Formula & Symmetry & Theory & Energy separation ΔE to the next valence band [eV] \\
\hline
ternary skutterudite Rh2Ge3S3 & R-3 & DFT-r2SCAN & 0.96 \\
AcLa2Na3Se6 & C2/m & r2SCAN+rVV10 & 0.04 \\
InCd2TlF8 & P2/m & DFT-r2SCAN & 1.91 \\
TaTe2Cl6 & P-1 & r2SCAN+rVV10 & 0.11 \\
C13H11N3O2 & Cc & r2SCAN+rVV10 & 0.00 \\
KCoZnH6 & P312 & DFT-r2SCAN & 0.00 \\
LaBrClF & R3m & r2SCAN+rVV10 & 0.07 \\
gallium diiodide & R3c & r2SCAN+rVV10 & 0.00 \\